DFT results

| Formula | Space group | Case | Functional | Result |
|---|---|---|---|---|
| NbTe2Br2 | P-1 | +4.5% biaxial strain in the (001) plane | r2SCAN+D3(BJ) | strain energy Es 31.97 meV atom⁻¹; average in-plane normal stress (+ tensile, − compressive) 3.570 GPa |
| tetragonal CdS3Zn2 | I-4m2 | +1.5% biaxial strain in the (001) plane | PET-OMAD-S (machine-learned potential) | strain energy Es 2.123 meV atom⁻¹; average in-plane normal stress (+ tensile, − compressive) 1.071 GPa |
| tetragonal ordered Hg0.2Zn0.8Te | I-4m2 | +3.6% shear strain between [100] and [001] | r2SCAN-L | strain energy Es 3.177 meV atom⁻¹; shear stress component 0.956 GPa |
| orthorhombic Ca3MgO4 | Cmmm | +1.6% uniaxial strain along [001], other dimensions held | BEEF-vdW | strain energy Es 1.883 meV atom⁻¹; applied uniaxial stress (σ > 0 for tension) 3.122 GPa |
| rhombohedral BCl2KO3Zn2 | R32 | +0.75% biaxial strain in the (0001) plane | r2SCAN | strain energy Es 0.793 meV atom⁻¹; average in-plane normal stress (+ tensile, − compressive) 0.818 GPa |
| orthorhombic PbSi2Sn3 | Imm2 | +2.4% biaxial strain in the (100) plane | PET-OMat-S (machine-learned potential) | strain energy Es 8.290 meV atom⁻¹; average in-plane normal stress (+ tensile, − compressive) 1.674 GPa |
| rhombohedral Al4In3P7 | R3m | +3.6% uniaxial strain along [1-100] | GFN1-xTB (tight binding) | strain energy Es 7.617 meV atom⁻¹; applied uniaxial stress (σ > 0 for tension) 2.949 GPa |
| CaY2SnO6 | R3 | +4.5% biaxial strain in the (10-10) plane | MACE-MPA-0 (machine-learned potential) | strain energy Es 33.10 meV atom⁻¹; average in-plane normal stress (+ tensile, − compressive) 7.949 GPa |
| Cu2HgSnS4 | I-42m | +1% uniaxial strain along [110] | r2SCAN | strain energy Es 0.488 meV atom⁻¹; applied uniaxial stress (σ > 0 for tension) 0.739 GPa |
| monoclinic ordered Sn2.5Ge0.5Si2C | Cm | +2% biaxial strain in the (001) plane, other dimensions held | HSEsol | strain energy Es 11.28 meV atom⁻¹; average in-plane normal stress (+ tensile, − compressive) 4.065 GPa |
| rhombohedral Hg6S2Se5Zn | R3m | +3.38% shear strain between [0001] and [1-100] | r2SCAN | strain energy Es 1.285 meV atom⁻¹; shear stress component 0.444 GPa |
| B-vanadium pentoxide | - | +4.5% shear strain between [001] and [010] | r2SCAN | strain energy Es 2.681 meV atom⁻¹; shear stress component 1.937 GPa |
| rhombohedral zinc cyanamide | R-3m | -2.4% biaxial strain in the (11-20) plane | mBEEF | strain energy Es 9.030 meV atom⁻¹; average in-plane normal stress (+ tensile, − compressive) -7.002 GPa |
| rhombohedral In2MgO6Zn2 | R3m | +1% biaxial strain in the (11-20) plane | MACE-MPA-0 (machine-learned potential) | strain energy Es 1.368 meV atom⁻¹; average in-plane normal stress (+ tensile, − compressive) 1.660 GPa |
| Li4RaSb2 | R-3m | -1% biaxial strain in the (0001) plane | revTPSS | strain energy Es 1.245 meV atom⁻¹; average in-plane normal stress (+ tensile, − compressive) -0.787 GPa |
| orthorhombic Al2GaP3 | Imm2 | +3% biaxial strain in the (001) plane, other dimensions held | GFN1-xTB (tight binding) | strain energy Es 17.75 meV atom⁻¹; average in-plane normal stress (+ tensile, − compressive) 4.080 GPa |
| tetragonal ordered Sn0.5Ge0.5O2 | I-4m2 | -1% biaxial strain in the (001) plane | PET-OMAD-S (machine-learned potential) | strain energy Es 1.844 meV atom⁻¹; average in-plane normal stress (+ tensile, − compressive) -2.450 GPa |
| Sn2Si3Ge3 | Pm | +2% uniaxial strain along [001] | LDA | strain energy Es 3.495 meV atom⁻¹; applied uniaxial stress (σ > 0 for tension) 2.359 GPa |
| rhombohedral Al7As3P2Sb2 | R3m | -1.5% biaxial strain in the (10-10) plane | PET-MAD-S 1.6 (machine-learned potential) | strain energy Es 4.569 meV atom⁻¹; average in-plane normal stress (+ tensile, − compressive) -2.053 GPa |
| palmierite-type Ba3Nb2O8 | - | -2.4% biaxial strain in the (0001) plane | SevenNet-l3i5 (machine-learned potential) | strain energy Es 5.678 meV atom⁻¹; average in-plane normal stress (+ tensile, − compressive) -2.133 GPa |
| orthorhombic ordered RbLiTe0.5Se0.5 | Imma | -1% uniaxial strain along [001] | r2SCAN | strain energy Es 0.231 meV atom⁻¹; applied uniaxial stress (σ > 0 for tension) -0.253 GPa |
| rhombohedral sodium lutetium sulfide | R-3m | -3% biaxial strain in the (0001) plane | PBEsol | strain energy Es 16.12 meV atom⁻¹; average in-plane normal stress (+ tensile, − compressive) -4.237 GPa |
| Al6P2AsSb3 | P3m1 | +3% biaxial strain in the (11-20) plane | optB88-vdW | strain energy Es 17.93 meV atom⁻¹; average in-plane normal stress (+ tensile, − compressive) 3.647 GPa |
| ZnAl2Se4 | P-42m | -0.75% uniaxial strain along [110] | LDA | strain energy Es 0.378 meV atom⁻¹; applied uniaxial stress (σ > 0 for tension) -0.712 GPa |
| B1 cadmium sulfide | - | -1% biaxial strain in the (001) plane | AM05 | strain energy Es 2.135 meV atom⁻¹; average in-plane normal stress (+ tensile, − compressive) -1.767 GPa |
| Sr2Ge | Fm-3m | -1.5% uniaxial strain along [111] | AM05 | strain energy Es 0.819 meV atom⁻¹; applied uniaxial stress (σ > 0 for tension) -0.464 GPa |
| tetragonal Mg4O7Zn3 | I4/mmm | -4.5% biaxial strain in the (001) plane | r2SCAN | strain energy Es 46.13 meV atom⁻¹; average in-plane normal stress (+ tensile, − compressive) -18.98 GPa |
| monoclinic CaCd2Cs2Se4 | C2/m | -1% biaxial strain in the (010) plane | PET-OMAD-S (machine-learned potential) | strain energy Es 0.887 meV atom⁻¹; average in-plane normal stress (+ tensile, − compressive) -0.467 GPa |
| Ba2MgS2Br2 | I4/mmm | -1% biaxial strain in the (100) plane | PBEsol | strain energy Es 1.506 meV atom⁻¹; average in-plane normal stress (+ tensile, − compressive) -0.871 GPa |
| PbSi5 | C2/m | +2.4% biaxial strain in the (001) plane | LDA | strain energy Es 12.73 meV atom⁻¹; average in-plane normal stress (+ tensile, − compressive) 3.708 GPa |
| monoclinic Ga2SSe2 | Cm | -4.5% biaxial strain in the (100) plane, other dimensions held | rVV10 | strain energy Es 42.95 meV atom⁻¹; average in-plane normal stress (+ tensile, − compressive) -7.268 GPa |
| 2H-tungsten disulfide | P63/mmc | +1.2% shear strain between [0001] and [11-20] | rev-vdW-DF2 | strain energy Es 0.138 meV atom⁻¹; shear stress component 0.204 GPa |